Simulation summary

We ran TASK on a V_Ge center in the near-interface region of SiO2-on-Si0.75Ge0.25(110) with Si0.75Ge0.25 strained in plane to Si (distance into Si0.75Ge0.25 from interface 1: 8.7 Å, first coordination shell of 2 Ge and 2 Si) (remark: one site in one model; the same calculation in HSE06 missed its lab check) and found that its defect transition level (0/-1) above E_V of Si0.75Ge0.25 is 0.33 eV and its defect transition level (-1/-2) above E_V of Si0.75Ge0.25 is 0.75 eV.